Calculated properties

| Compound | Space group | Case | Functional | Migration barrier for interstitial H, by a learned potential [eV] | Migration barrier for interstitial H in all three directions, by a learned potential [eV] |
|---|---|---|---|---|---|
| LaIn3 | Pm-3m, #221 | ion: H, by: interstitial | the learned potential PET-MAD (on structures that it relaxed and DFT didn't) | 0.33 | 0.33 |